Calculated properties

InGaZnO₄ (amorphous, quench rate = 3 K/ps), O atom (bonded to 1 In, 2 Ga and 1 Zn; 3.50 Å from the defect) at interstitial H (charge -1; as a hydroxyl; nearest metals Ga at 2.3 Å, Zn at 2.5 Å, Zn at 2.6 Å, In at 3.0 Å and Zn at 3.1 Å) by HSE06 on r2SCAN geometries (remark: such values missed their lab check; a learned potential made the glass; it may ionize in a larger cell; metals trap two of the electrons, and in HSE06 such forms are almost never as stable as charge +1; the sign means little, as η is near 1) → ¹⁷O quadrupolar coupling constant C_Q -3.93 MHz
amorphous In-Ga-Zn oxide (In:Ga:Zn = 1:2:1), O atom (bonded to 1 In, 1 Ga and 1 Zn at 1.85 to 2.09 Å), defect-free, quenched sample 2 by HSE06 on r2SCAN geometries (remark: such values missed their lab check; a learned potential made the glass) → ¹⁷O quadrupolar coupling constant C_Q 5.33 MHz
amorphous In-Ga-Zn-O (In:Ga:Zn = 1:3:6), O atom (bonded to 1 In and 3 Zn; 3.09 Å from the defect) at an O vacancy (charge 0; the missing O was bonded to 1 Ga and 3 Zn; nearest metals Zn at 1.4 Å, Zn at 1.6 Å, Zn at 2.0 Å, Ga at 2.5 Å and Zn at 2.9 Å) by LAK on r2SCAN geometries (remark: such values missed their lab check; a learned potential made the glass) → ¹⁷O quadrupolar coupling constant C_Q 1.92 MHz
amorphous In-Ga-Zn-O (In:Ga:Zn = 5:1:6), O atom (bonded to 4 In; 2.53 Å from the defect) at interstitial H (charge -1; as H on metal; nearest metals In at 1.9 Å, In at 2.0 Å, In at 2.2 Å, Zn at 2.9 Å and In at 3.5 Å) by HSE06 on r2SCAN geometries (remark: such values missed their lab check; a learned potential made the glass; usually not the lowest form at this charge; includes a lasting rearrangement of the glass) → ¹⁷O quadrupolar coupling constant C_Q 3.57 MHz
amorphous In-Ga-Zn-O (In:Ga:Zn = 2:1:1), O atom (bonded to 1 In and 2 Ga; 2.89 Å from the defect) at interstitial H (charge +1; as a hydroxyl; nearest metals Ga at 2.4 Å, In at 2.7 Å, In at 2.8 Å, Ga at 2.9 Å and Zn at 3.0 Å) by HSE06 on r2SCAN geometries (remark: such values missed their lab check; a learned potential made the glass) → ¹⁷O quadrupolar coupling constant C_Q 4.54 MHz
amorphous In-Ga-Zn oxide (In:Ga:Zn = 2:3:1), O atom (bonded to 2 In, 1 Ga and 1 Zn at 1.95 to 2.26 Å), defect-free, quenched sample 2 by r2SCAN with semicore states (remark: such values missed their lab check; a learned potential made the glass) → ¹⁷O quadrupolar coupling constant C_Q 2.52 MHz
amorphous In-Ga-Zn-O (In:Ga:Zn = 2:2:1), O atom (bonded to 1 In and 2 Ga; 3.26 Å from the defect) at interstitial H (charge -1; as H on metal; nearest metals In at 1.7 Å, In at 3.1 Å, In at 3.2 Å, Ga at 3.4 Å and Ga at 3.5 Å) by LAK on r2SCAN geometries (remark: such values missed their lab check; a learned potential made the glass; usually not the lowest form at this charge; includes a lasting rearrangement of the glass) → ¹⁷O quadrupolar coupling constant C_Q 5.31 MHz
amorphous In-Ga-Zn-O (In:Ga:Zn = 10:1:1), O atom (neighbours Zn at 1.99 Å (which has 4 O), In at 2.17 Å (5 O), In at 2.28 Å (6 O), In at 2.38 Å (6 O); 2.6 Å from the defect) at an O vacancy (charge +2; the missing O was bonded to 3 In; nearest metals In at 2.4 Å, In at 2.6 Å, In at 2.9 Å, In at 2.9 Å and Zn at 3.2 Å) by LAK on r2SCAN geometries (remark: such values missed their lab check; a learned potential made the glass) → ¹⁷O quadrupolar coupling constant C_Q 2.39 MHz, quadrupole asymmetry parameter η 0.52
amorphous Ga-Zn mixed oxide with a molar Ga-to-Zn ratio of 2:1, O atom (neighbours Ga at 1.79 Å (which has 4 O), Ga at 1.98 Å (5 O), Ga at 1.98 Å (5 O); 2.69 Å from the defect) at interstitial H (charge -1; as H on metal; nearest metals Ga at 1.7 Å, Ga at 1.8 Å, Ga at 3.2 Å, Ga at 3.3 Å and Ga at 3.6 Å) by DFT-r2SCAN (remark: such values missed their lab check; a learned potential made the glass; usually not the lowest form at this charge; includes a lasting rearrangement of the glass) → ¹⁷O quadrupolar coupling constant C_Q 5.13 MHz, quadrupole asymmetry parameter η 0.73
amorphous In-Ga-Zn oxide (In:Ga:Zn = 2:1:2), O atom (bonded to 1 In and 3 Ga at 1.86 to 2.24 Å), defect-free, quenched sample 2 by r2SCAN with semicore states (remark: such values missed their lab check; a learned potential made the glass) → ¹⁷O quadrupolar coupling constant C_Q -2.01 MHz
Ga₂O₃ with an amorphous structure, O atom (bonded to 3 Ga; 3.22 Å from the defect) at an O vacancy holding one H (charge -1; as H on metal; the missing O was bonded to 3 Ga; nearest metals Ga at 1.7 Å, Ga at 1.9 Å, Ga at 2.3 Å, Ga at 3.4 Å and Ga at 3.6 Å) by HSE06 on r2SCAN geometries (remark: such values missed their lab check; a learned potential made the glass; metals trap two of the electrons, and in HSE06 such forms are almost never as stable as charge +1) → ¹⁷O quadrupolar coupling constant C_Q 4.90 MHz
amorphous In-Ga-Zn-O (In:Ga:Zn = 1:3:2), O atom (bonded to 1 Ga and 2 Zn; 3.04 Å from the defect) at an O vacancy holding one H (charge -1; as H on metal; the missing O was bonded to 3 Ga; nearest metals Ga at 1.4 Å, In at 2.1 Å, Zn at 2.4 Å, Ga at 3.3 Å and Ga at 3.4 Å) by LAK on r2SCAN geometries (remark: such values missed their lab check; a learned potential made the glass; metals trap two of the electrons, and in HSE06 such forms are almost never as stable as charge +1) → ¹⁷O quadrupolar coupling constant C_Q 4.91 MHz